Computed values

Compound & Symmetry & Theory & Enthalpy of formation [eV per atom] \\
\hline
tetragonal Ca$_{2}$SiO$_{3}$Cl$_{2}$ & #87 & r2SCAN & -3.08 \\
monoclinic La$_{8}$Co$_{3}$Ir$_{2}$ & #12 & r2SCAN & -0.23 \\
orthorhombic Sc$_{3}$HfPt$_{4}$ & #47 & r2SCAN & -1.24 \\
BaCaMg & P4/nmm & r2SCAN & 0.00 \\
BaMgZn2Si2 & P-3m1 & r2SCAN & -0.29 \\
tetragonal Sc$_{3}$TiRh$_{4}$ & #123 & r2SCAN & -0.99 \\
thortveitite-type Mg$_{2}$As$_{2}$O$_{7}$ & - & r2SCAN & -2.05 \\
CuAu4Zn2Sn & R-3m & r2SCAN & -0.09 \\
trigonal MnIr$_{3}$Al$_{2}$ & #164 & r2SCAN & -0.87 \\
orthorhombic ZrNbAs & #62 & r2SCAN & -0.99 \\
tetragonal ScHf$_{2}$ZnN & #123 & r2SCAN & -0.92 \\
WMoB & Fmmm & r2SCAN & -0.30 \\
hexagonal MnAl$_{5}$ & #189 & r2SCAN & -0.09 \\
Zn2(BO3)Cl & R-3c & r2SCAN & -1.94 \\
monoclinic AgNb$_{3}$O$_{8}$ & #8 & r2SCAN & -2.49 \\
ZrTi3N4 & Pm-3m & r2SCAN & -1.87 \\
monoclinic KLiSrCl$_{4}$ & #11 & r2SCAN+rVV10 & -2.48 \\
triclinic RuAlSi & #2 & r2SCAN & -0.57 \\
triclinic Rb$_{2}$SnTe$_{3}$ & #2 & r2SCAN+rVV10 & -0.83 \\
monoclinic SrAgF$_{5}$ & #15 & r2SCAN & -2.45 \\
Ba3Yb2O5Cl2 & I4/mmm & r2SCAN & -3.17 \\
orthorhombic YInGe & #63 & r2SCAN & -0.63 \\
hexagonal Sc$_{3}$RhZn$_{3}$Ge$_{2}$ & #189 & r2SCAN & -0.74 \\
rhombohedral BaFe$_{3}$(CO$_{3}$)$_{4}$ & #146 & r2SCAN+U & -1.80 \\